Relaxed structures from a DFT study of these cases:
- H2 adsorbed on β-Si3N4(0001) with 6.0 OH and 6.0 NH per nm², carrying the product of O-H* + Mo(PhEt)2 → O-Mo(PhEt)(PhEt·H)*
- the reaction Mo(PhEt)(PhEt·H)* + H2 → MoH(PhEt)(PhEt·H)* + H* (with that H on an atom that held the fragment) on β-Si3N4(0001) with 6.0 OH and 6.0 NH per nm², carrying the product of O-H* + Mo(PhEt)2 → O-Mo(PhEt)(PhEt·H)*
- the reaction Mo(PhEt)(PhEt·H)* + H2 → MoH(PhEt)* + PhEt·H2 on β-Si3N4(0001) with 6.0 OH and 6.0 NH per nm², carrying the product of O-H* + Mo(PhEt)2 → O-Mo(PhEt)(PhEt·H)*
- the reaction Mo(PhEt)(PhEt·H)* + H2 → Mo(PhEt·H)(H2)* + PhEt (with the co-reactant's H-H bond parted) on β-Si3N4(0001) with 6.0 OH and 6.0 NH per nm², carrying the product of O-H* + Mo(PhEt)2 → O-Mo(PhEt)(PhEt·H)*

They can include metastable forms and reference structures, such as a clean host or a free molecule. Learned potentials proposed many of the starting structures, and made any amorphous part.

A slab (C16H58MoN60O9Si45), relaxed in r2SCAN+rVV10 with the first 60 atoms held:
189
Lattice="13.1581 0 0 -6.5791 11.3953 0 0 0 30" pbc="T T F"
H 10.907 0.976 6
H 6.859 1.361 6
H 1.971 1.461 6
H 4.328 4.775 6
H 0.28 5.159 6
H 8.55 5.26 6
H -2.251 8.573 6
H 6.859 8.958 6
H 1.971 9.058 6
H 4.546 1.866 6.36
H -0.657 2.727 6.36
H 9.268 3.005 6.359
H -2.033 5.664 6.36
H 5.922 6.525 6.36
H 2.69 6.803 6.359
H 4.546 9.463 6.36
H -0.657 10.323 6.36
H -3.89 10.602 6.359
N 8.772 0 7.197
Si 10.487 0.212 7.197
Si 7.731 1.378 7.197
Si 1.52 2.207 7.197
N -0.203 2.392 7.197
N 4.609 2.426 7.197
N 8.752 2.779 7.197
N 2.193 3.798 7.197
Si 3.908 4.011 7.197
Si 1.152 5.177 7.197
Si 8.099 6.006 7.197
N -1.97 6.225 7.197
N 6.376 6.19 7.197
N 2.173 6.577 7.197
N -4.386 7.597 7.197
Si -2.672 7.809 7.197
Si 7.731 8.975 7.197
Si 1.52 9.804 7.197
N -0.203 9.989 7.197
N 4.609 10.023 7.197
N -4.406 10.375 7.197
N 4.386 0 8.649
N 10.985 1.02 8.649
N 1.97 1.372 8.649
N 6.782 1.406 8.649
Si 5.059 1.591 8.649
Si -1.152 2.42 8.649
Si 9.251 3.586 8.649
N -2.193 3.798 8.649
N 4.406 4.818 8.649
N 0.203 5.205 8.649
N 8.549 5.171 8.649
Si -1.52 5.39 8.649
Si 5.427 6.218 8.649
Si 2.672 7.384 8.649
N 4.386 7.597 8.649
N -2.173 8.617 8.649
N 1.97 8.969 8.649
N 6.782 9.003 8.649
Si 5.059 9.188 8.649
Si -1.152 10.017 8.649
Si -3.908 11.183 8.649
N 8.772 0.001 10.125
Si 10.493 0.197 10.098
Si 7.738 1.392 10.1
Si 1.514 2.211 10.109
N -0.215 2.395 10.099
N 4.617 2.413 10.099
N 8.766 2.79 10.099
N 2.195 3.804 10.115
Si 3.914 3.998 10.098
Si 1.161 5.189 10.093
Si 8.084 6.007 10.099
N -1.97 6.208 10.094
N 6.357 6.19 10.1
N 2.183 6.593 10.1
N -4.385 7.594 10.12
Si -2.667 7.798 10.101
Si 7.737 8.983 10.098
Si 1.501 9.807 10.098
N -0.224 9.994 10.103
N 4.612 10.003 10.1
N -4.397 10.386 10.101
N 0.213 5.23 11.537
N 6.789 8.972 11.539
N 4.382 0.007 11.648
N 11.006 0.988 11.551
N 1.961 1.398 11.564
N 6.8 1.435 11.554
Si 5.073 1.588 11.563
Si -1.153 2.4 11.561
Si 9.248 3.603 11.56
N 4.416 4.793 11.552
N 8.519 5.171 11.552
Si -1.509 5.382 11.551
Si 5.414 6.203 11.563
Si 2.659 7.406 11.561
N -2.167 8.593 11.556
N 1.941 8.978 11.552
Si 5.079 9.172 11.556
Si -1.176 10.009 11.566
Si -3.926 11.208 11.567
N -2.188 3.79 11.656
N 4.378 7.591 11.664
N -2.037 6.227 12.948
N -4.459 10.345 12.928
Si 10.476 0.214 13.014
Si 7.734 1.364 13.018
N -0.168 2.419 12.987
N 4.562 2.441 12.977
N 8.77 2.733 12.97
Si 3.879 4.018 13.012
Si 1.145 5.163 12.997
Si 8.115 6.017 13.019
N 6.407 6.212 12.976
N 2.168 6.542 12.97
Si -2.688 7.822 13.027
Si 7.731 8.965 13.01
Si 1.531 9.819 13.018
N -0.17 10.025 12.969
N 4.564 10.027 12.969
Si 1.553 2.188 13.07
N 2.181 3.81 13.134
N 8.778 0.002 13.161
N 8.768 7.599 13.161
H 4.045 1.822 13.608
H 9.548 2.633 13.621
H -0.448 3.202 13.579
H -2.503 5.606 13.608
H 2.947 6.433 13.62
H 6.109 6.941 13.625
H 4.076 9.403 13.612
H -0.488 10.72 13.645
H -4.319 10.875 13.786
H 11.867 1.477 14.075
H 5.99 1.946 14.184
H 8.45 4.223 14.219
H 5.255 5.205 14.228
H -0.595 5.766 14.176
H 1.866 8.029 14.22
H -1.25 8.94 14.228
H 5.992 9.558 14.172
O 10.988 1.092 14.296
O 2.088 1.377 14.332
O 6.751 1.353 14.32
O 4.341 4.884 14.324
O 0.142 5.138 14.29
O 8.628 5.174 14.322
O 2.049 8.979 14.32
O 6.743 8.953 14.319
O -2.14 8.576 14.356
H -2.247 11.367 14.758
H -3.955 9.723 15.496
H 0.121 0.642 15.64
H 1.992 3.956 15.703
H -0.294 2.879 15.758
H -6.122 11.324 15.796
C -2.345 11.253 15.841
H 4.596 2.081 16.118
C -3.657 10.548 16.13
H -1.453 10.71 16.193
Mo 1.864 1.08 16.402
C 4.049 1.219 16.485
C 0.395 2.778 16.588
C 1.627 3.509 16.618
H 11.394 1.389 16.83
H 7.427 9.124 17.149
H -3.601 7.839 17.323
C -4.151 10.52 17.465
C 3.589 1.25 17.827
C -0.074 2.229 17.823
C 2.135 3.977 17.848
H 2.949 4.694 17.835
C 11.753 1.516 17.854
C -5.007 9.375 17.929
H 5.805 10.847 18.025
C -4.143 8.146 18.219
C 2.814 0.177 18.323
H 11.034 2.18 18.348
H 3.737 2.124 18.449
H 8.399 7.307 18.548
C 11.753 0.164 18.558
H 4.163 11.152 18.601
H -5.567 9.662 18.823
C 0.595 2.558 19
C 1.631 3.508 19.04
H -3.409 8.359 19
H 2.394 0.234 19.322
H 12.126 0.237 19.582
H 0.228 2.14 19.932
H 2.036 3.833 19.989

A slab (C16H56MoN60O9Si45), relaxed in r2SCAN+rVV10 with the first 60 atoms held:
187
Lattice="13.1581 0 0 -6.5791 11.3953 0 0 0 30" pbc="T T F"
H 10.907 0.976 6
H 6.859 1.361 6
H 1.971 1.461 6
H 4.328 4.775 6
H 0.28 5.159 6
H 8.55 5.26 6
H -2.251 8.573 6
H 6.859 8.958 6
H 1.971 9.058 6
H 4.546 1.866 6.36
H -0.657 2.727 6.36
H 9.268 3.005 6.359
H -2.033 5.664 6.36
H 5.922 6.525 6.36
H 2.69 6.803 6.359
H 4.546 9.463 6.36
H -0.657 10.323 6.36
H -3.89 10.602 6.359
N 8.772 0 7.197
Si 10.487 0.212 7.197
Si 7.731 1.378 7.197
Si 1.52 2.207 7.197
N -0.203 2.392 7.197
N 4.609 2.426 7.197
N 8.752 2.779 7.197
N 2.193 3.798 7.197
Si 3.908 4.011 7.197
Si 1.152 5.177 7.197
Si 8.099 6.006 7.197
N -1.97 6.225 7.197
N 6.376 6.19 7.197
N 2.173 6.577 7.197
N -4.386 7.597 7.197
Si -2.672 7.809 7.197
Si 7.731 8.975 7.197
Si 1.52 9.804 7.197
N -0.203 9.989 7.197
N 4.609 10.023 7.197
N -4.406 10.375 7.197
N 4.386 0 8.649
N 10.985 1.02 8.649
N 1.97 1.372 8.649
N 6.782 1.406 8.649
Si 5.059 1.591 8.649
Si -1.152 2.42 8.649
Si 9.251 3.586 8.649
N -2.193 3.798 8.649
N 4.406 4.818 8.649
N 0.203 5.205 8.649
N 8.549 5.171 8.649
Si -1.52 5.39 8.649
Si 5.427 6.218 8.649
Si 2.672 7.384 8.649
N 4.386 7.597 8.649
N -2.173 8.617 8.649
N 1.97 8.969 8.649
N 6.782 9.003 8.649
Si 5.059 9.188 8.649
Si -1.152 10.017 8.649
Si -3.908 11.183 8.649
N 8.771 0 10.123
Si 10.493 0.195 10.092
Si 7.738 1.392 10.097
Si 1.516 2.206 10.127
N -0.213 2.393 10.098
N 4.615 2.413 10.097
N 8.765 2.791 10.097
N 2.195 3.801 10.123
Si 3.913 3.999 10.099
Si 1.162 5.186 10.093
Si 8.082 6.008 10.097
N -1.969 6.21 10.093
N 6.356 6.187 10.1
N 2.184 6.59 10.097
N -4.387 7.596 10.118
Si -2.669 7.799 10.1
Si 7.736 8.985 10.099
Si 1.5 9.806 10.097
N -0.224 9.993 10.102
N 4.611 10.002 10.099
N -4.399 10.39 10.106
N 11.004 0.988 11.539
N 6.797 1.437 11.548
N 0.215 5.231 11.537
N 8.519 5.173 11.55
Si -1.508 5.381 11.546
N 1.939 8.973 11.549
N 6.789 8.969 11.541
N 4.38 0.008 11.644
N 1.953 1.401 11.601
Si 5.07 1.589 11.559
Si -1.153 2.401 11.557
Si 9.249 3.606 11.555
N -2.189 3.791 11.647
N 4.412 4.791 11.556
Si 5.413 6.2 11.563
Si 2.662 7.403 11.558
N -2.173 8.596 11.556
Si 5.081 9.171 11.555
Si -1.179 10.01 11.562
Si -3.932 11.213 11.577
N 4.379 7.59 11.661
N -2.042 6.225 12.944
N -4.469 10.366 12.948
Si 10.466 0.209 12.993
Si 7.74 1.366 13.005
N -0.18 2.431 12.987
N 4.557 2.44 12.975
N 8.777 2.733 12.962
Si 3.872 4.018 13.021
Si 1.148 5.162 12.997
Si 8.115 6.023 13.014
N 6.408 6.216 12.975
N 2.177 6.537 12.967
Si -2.689 7.821 13.026
Si 7.732 8.976 13.015
Si 1.526 9.814 13.012
N -0.174 10.022 12.964
N 4.563 10.028 12.963
Si 1.539 2.178 13.139
N 2.192 11.393 13.149
N 2.176 3.807 13.168
N -4.39 7.607 13.156
H 4.038 1.822 13.604
H 9.558 2.624 13.607
H -0.478 3.209 13.576
H -2.516 5.603 13.598
H 2.958 6.427 13.614
H 6.111 6.948 13.621
H 4.088 9.405 13.615
H -0.488 10.721 13.636
H -4.486 10.995 13.76
H 11.861 1.46 14.016
H 5.994 1.957 14.136
H -0.62 5.797 14.117
H 8.46 4.226 14.206
H 5.27 5.21 14.202
H 1.87 8.024 14.209
H -1.242 8.933 14.21
H 6.023 9.582 14.223
O 10.973 1.104 14.259
O 6.759 1.372 14.303
O 4.36 4.884 14.323
O 0.125 5.183 14.275
O 8.631 5.178 14.316
O 6.754 8.949 14.33
O 2.041 8.976 14.318
H 4.248 0.071 14.442
O 2.006 1.367 14.432
O -2.128 8.562 14.357
H -3.965 9.926 15.415
H -0.578 2.212 15.509
C -2.22 11.33 15.518
H -1.303 10.737 15.673
H 4.871 2.125 15.807
H 1.056 4.028 15.811
C -3.45 10.644 16.039
H 5.315 11.202 16.116
C 4.398 1.252 16.238
C -0.006 2.237 16.419
C 0.94 3.288 16.587
Mo 2.113 1.317 16.713
H 10.268 1.449 17.023
C 11.959 0.105 17.163
H -3.353 7.895 17.169
C -0.142 1.157 17.308
H 7.756 9.307 17.281
C -3.721 10.594 17.398
H 3.259 11.205 17.508
C 10.586 0.596 17.624
C 4.201 1.257 17.619
C 1.755 3.333 17.727
H 5.679 10.62 17.738
H 2.448 4.147 17.89
C -4.573 9.497 17.967
C -3.748 8.218 18.133
C 3.441 0.213 18.214
H 4.51 2.097 18.23
C 0.698 1.221 18.462
H 8.797 7.412 18.54
H 10.606 0.902 18.672
C 1.569 2.315 18.696
H -2.904 8.379 18.807
H -4.999 9.798 18.929
H 0.648 0.418 19.187
H 3.259 0.211 19.281
H 2.206 2.301 19.572
